First-principles data

[LDA] ordered Sn0.5Si0.25Ge0.25SSe (P-1, #2) (remark: doubtful: it includes the strain energy of another functional's geometry): formation energy per atom = -0.4 eV per atom
[r2SCAN] Hf2RuRh (P4/mmm): formation energy per atom = -0.9 eV per atom
[PET-OMAD-S (machine-learned potential)] BaAu2SnSb (I-4m2): formation energy per atom = -0.6 eV per atom
[PET-OMat-S (machine-learned potential)] BaPd2Ge (P63/mmc): formation energy per atom = -0.6 eV per atom
[r2SCAN] ordered Ba0.5Sr1.5Zn4AlSn3 (Fmm2, #42): formation energy per atom = -0.4 eV per atom
[BEEF-vdW] Ta6SnPb (F4132, #210) (remark: doubtful: it includes the strain energy of another functional's geometry): formation energy per atom = 0.2 eV per atom
[PBEsol] Ba2AuIn3Al4 (P-4m2, #115): formation energy per atom = -0.4 eV per atom
[PBEsol] Ag2In3Bi (Fmm2, #42): formation energy per atom = 0.0 eV per atom
[r2SCAN+SOC] NaZr2AsTe2 (R-3m, #166) (remark: doubtful: it includes the strain energy of another functional's geometry): formation energy per atom = -1.2 eV per atom
[r2SCAN+rVV10] Mn2As2Se5S3 (P1): formation energy per atom = -0.4 eV per atom
[LDA] TiV2SnO (Cmcm, #63) (remark: doubtful: it includes the strain energy of another functional's geometry): formation energy per atom = -1.1 eV per atom
[PET-MAD-S 1.6 (machine-learned potential)] SrInP (Pnma, #62): formation energy per atom = -0.9 eV per atom
[PBEsol+D3(BJ)] KCN (Pmmn) (remark: doubtful: it includes the strain energy of another functional's geometry): formation energy per atom = -0.2 eV per atom [measured: KCN (Fm-3m): formation enthalpy -113 kJ/mol (298 K)]
[PBEsol] chalcopyrite-ordered In0.5Ga0.5As: formation energy per atom = -0.2 eV per atom
[PET-MAD-S 1.6 (machine-learned potential)] Nb4Mo8IrRh3 (Cm, #8): formation energy per atom = -0.2 eV per atom
[optB86b-vdW] TiAg2 (P6/mmm, #191) (remark: doubtful: it includes the strain energy of another functional's geometry): formation energy per atom = 0.1 eV per atom
[r2SCAN+SOC] BaBi3 (Pm-3m) (remark: doubtful: it includes the strain energy of another functional's geometry): formation energy per atom = -0.5 eV per atom
[mBEEF] TiNb5C2As2 (Amm2, #38) (remark: doubtful: it includes the strain energy of another functional's geometry): formation energy per atom = -0.7 eV per atom
[r2SCAN+rVV10] Sr2NiO3Cl (P4/nmm, #129) (remark: doubtful: it includes the strain energy of another functional's geometry): formation energy per atom = -2.4 eV per atom
[HSE06] Zr2PdGe2 (P4/mbm, #127) (remark: doubtful: it includes the strain energy of another functional's geometry): formation energy per atom = -0.9 eV per atom
[PBEsol] W2MoGe3Si3 (I4mm, #107): formation energy per atom = -0.3 eV per atom
[AM05] Ba2Pt5Au5 (Pmmm, #47) (remark: doubtful: it includes the strain energy of another functional's geometry): formation energy per atom = -0.4 eV per atom
[TM] FrKI2 (R-3m) (remark: doubtful: it includes the strain energy of another functional's geometry): formation energy per atom = -1.7 eV per atom
[PET-OMat-S (machine-learned potential)] Hf2Cu2GeSiBiSb (I212121): formation energy per atom = -0.2 eV per atom
[SevenNet-l3i5 (machine-learned potential)] PtCoGe (P3m1, #156): formation energy per atom = -0.2 eV per atom
[SevenNet-0 (machine-learned potential)] Mg6Ir2Ag (P-3m1, #164): formation energy per atom = -0.3 eV per atom
[r2SCAN+SOC] MgPt5Zn4 (P4/mmm) (remark: doubtful: it includes the strain energy of another functional's geometry): formation energy per atom = -0.6 eV per atom
[PET-OMat-S (machine-learned potential)] HfSn7B4N4 (Cm): formation energy per atom = 0.2 eV per atom
[LDA] AgC2O2 (P21/c) (remark: doubtful: it includes the strain energy of another functional's geometry): formation energy per atom = -0.4 eV per atom
[HSE06] Cu2HgGeSe2Te2 (Fmm2) (remark: doubtful: it includes the strain energy of another functional's geometry): formation energy per atom = -0.3 eV per atom
[PBEsol] CaScSb (I4/mmm, #139): formation energy per atom = -0.9 eV per atom
[MS-B86bl] EuCdPb (P63mc, #186) (remark: doubtful: it includes the strain energy of another functional's geometry): formation energy per atom = -0.5 eV per atom